crystal	symmetry	theory	result
Pd2CaP2	I4/mmm	DFT (r2SCAN)	intraband plasma frequency 5.10 eV; square root of the mean-square Fermi velocity 6.91 ×10⁵ m/s; ρλ 13.2 ×10⁻¹⁶ Ω m²; ħω_p,min 4.47 eV; Drude plasma energy (maximum over directions) 6.17 eV; electrical resistivity times electron mean free path (ρ·λ) for transport along the best axis 9.64 ×10⁻¹⁶ Ω m²
Ca3K2I8	C2/m	r2SCAN+rVV10	mean K Bader volume 22.9 Å^3; mean Ca Bader volume 14.6 Å^3; mean I Bader volume 55.8 Å^3
Ga3CsS5	P21/c	r2SCAN+rVV10	E(VB) − E(VB−1) 0.00 eV
Au4La3Si4	Immm	DFT (r2SCAN)	interband part of Im ε(ω) at a photon energy of 0.5 eV 52; interband part of Im ε(ω) at a photon energy of 0.75 eV 38; interband part of Im ε(ω) at a photon energy of 1 eV 26; interband part of Im ε(ω) at a photon energy of 1.25 eV 23; interband part of Im ε(ω) at a photon energy of 1.5 eV 15; interband part of Im ε(ω) at a photon energy of 2 eV 16
KUPuCl6	P-31c	r2SCAN+U	Pu 6d electron count per atom (filled states) 0.9; occupied Pu 6d band center relative to the valence band maximum -5.86 eV; Pu 5f electron count per atom (filled states) 5.9; occupied Pu 5f band center relative to the valence band maximum -0.36 eV; Cl 3p electron count per atom (filled states) 5.4; occupied Cl 3p band center relative to the valence band maximum -5.56 eV
Zn4AgRh	C2/m	DFT (r2SCAN)	intraband plasma frequency 6.57 eV; square root of the mean-square Fermi velocity 9.08 ×10⁵ m/s; ρλ 10.8 ×10⁻¹⁶ Ω m²; ħω_p,min 5.87 eV; Drude plasma energy (maximum over directions) 7.03 eV; electrical resistivity times electron mean free path (ρ·λ) for transport along the best axis 9.49 ×10⁻¹⁶ Ω m²
Pt2NiSe4	Fd-3m	DFT (r2SCAN)	lightness in the CIE L*a*b* color space 80; redness (a*) -5; b* (CIELAB color) 28; CIELAB chroma C* 28
Al2CsP5O16	Pc	DFT (r2SCAN)	O 2p electron count per atom (filled states) 5.0; occupied O 2p band center relative to the valence band maximum -3.22 eV
PrRh4B4	P42/nmc	DFT (r2SCAN)	interband part of Im ε(ω) at a photon energy of 3 eV 14; interband part of Im ε(ω) at a photon energy of 5 eV 9.6
Rh2Ni7Fe	P-1	DFT (r2SCAN)	intraband plasma frequency 4.45 eV; square root of the mean-square Fermi velocity 3.10 ×10⁵ m/s; ρλ 10.3 ×10⁻¹⁶ Ω m²; ħω_p,min 4.13 eV; Drude plasma energy (maximum over directions) 4.93 eV; electrical resistivity times electron mean free path (ρ·λ) for transport along the best axis 9.46 ×10⁻¹⁶ Ω m²
TiNd3Sb5	P63/mcm	r2SCAN+rVV10	lightness in the CIE L*a*b* color space 76; redness (a*) 4; b* (CIELAB color) 1; CIELAB chroma C* 5
SnAu3Pd4	I4/mmm	DFT (r2SCAN)	density of states at the Fermi level with spin-orbit coupling 0.37 per eV per atom
Al3Zn3Nb	R-3m	DFT (r2SCAN)	N(E_F) 0.22 per eV per atom
IrRhCo2	P4mm	DFT (r2SCAN)	intraband plasma frequency 5.45 eV; square root of the mean-square Fermi velocity 3.57 ×10⁵ m/s; ρλ 6.63 ×10⁻¹⁶ Ω m²; ħω_p,min 3.12 eV; Drude plasma energy (maximum over directions) 6.30 eV; electrical resistivity times electron mean free path (ρ·λ) for transport along the best axis 4.95 ×10⁻¹⁶ Ω m²
Cu2ErSi2	I4/mmm	DFT (r2SCAN)	average volume per atom 15.3 Å³ per atom
CeOAt	P4/nmm	r2SCAN+rVV10	calculated direct band gap 0.78 eV; calculated fundamental gap including spin–orbit effects 0.74 eV
Ca3ZrTa3N8	R-3m	DFT (r2SCAN)	free-carrier plasma energy without interband screening 3.13 eV; minimum Drude plasma frequency over polarization directions 2.89 eV; lowest-energy plasmon 14.03 eV; α_s (opaque sample) 69 %; fraction of daylight transmitted by a 10-nm-thick film 76 %; spectral width of the hyperbolic regime 0.00 eV
U2PaTl2S6	C2/m	r2SCAN+rVV10	convex hull distance ΔE_hull 73 meV atom⁻¹; atomisation energy per atom 5.28 eV per atom; mass density 6.82 g/cm3; formation energy with SOC -1.417 eV per atom
Y6Ir5	Immm	DFT (r2SCAN)	E_form -0.85 eV per atom
Sc2Y5La2	P-1	DFT (r2SCAN)	stiffness matrix element C11 64.8 GPa; stiffness matrix element C12 15.1 GPa; stiffness matrix element C13 19.6 GPa; stiffness matrix element C22 71.1 GPa; stiffness matrix element C23 18.4 GPa; stiffness matrix element C33 72.2 GPa
RuTiRhO6	P-31c	DFT (r2SCAN)	calculated band gap 0.00 eV
MgSc2La	P4mm	DFT (r2SCAN)	λ_dip (reflectance) 540 nm; minimum reflectance of the dip 58 %
Sr10CoFe4Mo5O30	P1	r2SCAN+U	Co 3d electron count per atom (filled states) 7.1; occupied Co 3d band center relative to the valence band maximum -3.82 eV; Fe 3d electron count per atom (filled states) 6.1; occupied Fe 3d band center relative to the valence band maximum -4.28 eV; Mo 4d electron count per atom (filled states) 3.4; occupied Mo 4d band center relative to the valence band maximum -6.11 eV
AuRbI2	R-3m	r2SCAN shifted to the HSE06 gap + spin-orbit coupling	n_⊥c (λ = 589 nm) 1.61; RI at 589 nm (along c) 1.93